* potassium silver nitride K₃Ag₃N₂ (R3̄m, No. 166): r2SCAN volume 21.5 Å^3/atom
* BaPdAl intermetallic (Pbcm, No. 57): r2SCAN volume 25.1 Å^3/atom
* Pt₂SeS₃ (R3̄m, No. 166): r²SCAN+rVV10 volume 20.6 Å^3/atom
* Na3TbCd2Pb2 (Fmm2): r2SCAN volume 26.0 Å^3/atom